| Crystal | Space group | Functional | Formation enthalpy [eV/atom] |
|---|---|---|---|
| Rh5Zn | Cmmm | DFT (r2SCAN) | -0.1 |
| Cs2ZnNp2S6 | C2/m | r²SCAN+rVV10 | -1.6 |
| Ta3GeC | Cmcm | DFT (r2SCAN) | -0.6 |
| intermetallic TiRhZnIn | F-43m | DFT (r2SCAN) | -0.4 |
| Y3PdIn3Si2 | P-62m | DFT (r2SCAN) | -0.7 |
| CrCo7 | P-6m2 | DFT (r2SCAN) | 0.1 |
| lithium actinium platinum silicide (LiAc2Pt4Si3) | P-4m2 | DFT (r2SCAN) | -1.1 |
| intermetallic Sc6Ir5Ga | Immm | DFT (r2SCAN) | -1.0 |
| Tl2InVCl6 | P-1 | r²SCAN+U+rVV10 | -1.3 |
| C32H22Cl2N2O4Pd | P-1 | r²SCAN+rVV10 | -0.2 |
| intermetallic YPt3Zn2 | P6/mmm | DFT (r2SCAN) | -0.9 |
| NaZn13-type Cu13Ba | - | DFT (r2SCAN) | 0.0 |
| barium bismuth copper oxide (Ba4Bi3CuO12) | Im-3m | DFT (r2SCAN) | -1.9 |
| Y10Ge3Sb3 | P-62m | DFT (r2SCAN) | -1.0 |
| KCdSbSe3 | P21/m | r²SCAN+rVV10 | -0.7 |
| intermetallic TmMn12 | I-4m2 | DFT (r2SCAN) | 0.0 |
| C12H12N2S2 | P2_1 | r²SCAN+rVV10 | 0.0 |
| Cs3TlS2O8 | P-3m1 | DFT (r2SCAN) | -1.9 |
| Ce2H2IBr3 | P3m1 | r²SCAN+rVV10 | -1.7 |
| Ba3Pt2Bi3 | Cmcm | r²SCAN+rVV10 | -0.9 |
| strontium cobalt niobium oxide (Sr3Co2NbO9) | C2 | r²SCAN+U | -2.5 |
| yttrium rhodium silicide (Y4Rh9Si5) | R-3m | DFT (r2SCAN) | -1.1 |
| intermetallic Ba5Sr | Cmmm | DFT (r2SCAN) | 0.0 |
| europium plutonium fluoride (EuPuF6) | R-3m | r²SCAN+U | -4.0 |